DFT results

## C (space group Fd-3m, no. 227), Ge–vacancy pair (V(C)–Ge(C)), charge 0, spin 1, about D3d symmetry, nucleus: C with 4 C at 1.51 to 1.56 Å, 1.51 Å from the atom with the most spin, mean of 12 alike
PBEsol on HSE06 geometries results
isotropic ¹³C hyperfine coupling a: -2.15 MHz
axial ¹³C hyperfine coupling b (A∥ = a + 2b): 0.83 MHz
net spin on the atom (in its Voronoi cell): 0.010 electrons